First-principles data

1. K2NaRuO5 (space group P3_1): r²SCAN mass of O2 liberated in step 1 per unit mass of starting material 2.8 %
2. LaGd5Al6O18 (space group P321), hydrogen interstitial: r²SCAN (remark: may include the filling of a band) binding energy of a single interstitial H atom -3.40 eV
3. AcAlP2 (space group Pnma): HSE06 calculated band gap 0.43 eV
4. CsBa6HfRu4O18 (space group R3m): r²SCAN+rVV10 bulk modulus 73 GPa
5. Cu2HfSi2S6 (space group C2): r²SCAN heat of formation -0.84 eV atom⁻¹
6. Fe2Cr3O12 (space group R-3), (01-12) surface: r²SCAN+U+rVV10 surface energy 0.36 J m⁻²
7. TiW2Au (space group P42/mmc), (210) surface: r²SCAN surface energy 2.62 J m⁻²
8. CsY3S4 (space group R-3m), (0001) surface plane, another cut: r²SCAN+rVV10 surface energy 0.82 J m⁻²
9. NaZr6C2 (space group P-3m1), interstitial He: r²SCAN binding energy of a single interstitial He atom -0.86 eV, effective volume of one added helium atom 10.6 Å³, M_tot(host cell + one He atom) − M_tot(host cell) -0.35 Bohr magnetons
10. Ti20SnGeS36 (space group P3m1): r²SCAN net magnetic moment μ 0.00 μ_B/atom
11. Hf4Au2Zn (space group I4/mmm), neutral zinc-site vacancy, Zn-rich: r²SCAN E_f 1.88 eV
12. BaB2O4 (space group Aea2): r²SCAN+rVV10 theoretical density 3.82 g/cc, energy above the lowest-energy combination of other phases 37 meV per atom, E_coh 6.66 eV atom⁻¹; vs experiment: BaB2O4 (β, R3c): density 3.85 g/cm³ (calculated from X-ray cell, X-ray diffraction)